First-principles data

Task: estimate the PET-OMat-S (machine-learned potential) result for InY4Te2S (I4/mmm) (remark: without LO-TO splitting).
Answer: highest zone-center phonon frequency 229 cm-1

Task: estimate the SCAN result for PbHfSe3 (Amm2) (remark: doubtful: it includes the strain energy of another functional's geometry).
Answer: formation energy -0.91 eV/atom

Task: estimate the PET-OMat-S (machine-learned potential) result for Ni2Fe2Co3Mn (P-4m2) (remark: not the ground state).
Answer: shear modulus (Hill average) 53.06 GPa, Young's modulus (Hill average) 141.3 GPa, elastic constant C11 177.2 GPa, elastic constant C12 155.1 GPa, elastic constant C13 112.5 GPa and elastic constant C33 161.0 GPa

Q: What does PET-OMAD-S (machine-learned potential) give for CuPt (Pmmn)?
A: The formation energy is -0.10 eV/atom.

Q: What does rVV10 give for C10ZnMn2O10 (P-1)?
A: The volume is 14.7 Å³/atom.

Q: What does HSE06 hybrid DFT give for ScNa3Cl6 (R3) (on the lattice of Na3LuCl6)?
A: The calculated band gap is 5.76 eV.

Task: estimate the EAM (force field) result for CuNi2Pt4Co (P4mm).
Answer: lowest optical phonon at the zone centre (negative if imaginary) 49.81 cm⁻¹

Task: estimate the r2SCAN meta-GGA result for Sr2FeMoO6 (P4/mmm) (remark: doubtful).
Answer: density of states within about 0.2 eV of the Fermi level 0.193 states/eV per atom, spin polarisation near the Fermi level -71.75 % and largest spin moment on one atom 4.011 μB

Task: estimate the GGA-PBEsol result for Ni7PtCoFe3 (Pmmm) (+1% biaxial strain in the (001) plane).
Answer: calculated band gap 0.00 eV

Task: estimate the rVV10 result for C6H12S2 (P-1) (remark: doubtful).
Answer: mean electron effective mass 4.99 m_e

Task: estimate the GGA-PBEsol result for Ir4As4Te3Se (R3).
Answer: hole mass (harmonic mean over directions) 0.339 m_e

Q: What does EAM (force field) give for Ag2Pd5Zr (I4/mmm)?
A: The elastic constant C44 is 52.40 GPa, the Poisson's ratio (Hill average) is 0.391, the longitudinal speed of sound in a polycrystal is 4.040 km/s, the transverse speed of sound in a polycrystal is 1.707 km/s and the elastic Debye temperature is 225.9 K.

Q: What does PET-MAD-S 1.6 (machine-learned potential) give for InGa2ZnBa (I-4m2)?
A: The bulk modulus is 48 GPa.

Q: What does EV93 give for InAlCl6 (C2)?
A: The median energy of the optical transitions is 9.831 eV.

Q: What does GGA-PBEsol give for Ba3Bi4O9 (R32) (remark: doubtful)?
A: The mean electron effective mass is 0.38 m_e.

Q: What does SevenNet-0 (machine-learned potential) give for Ni2AuIn4 (R-3m)?
A: The lowest optical phonon at the zone centre (negative if imaginary) is 54.12 cm⁻¹.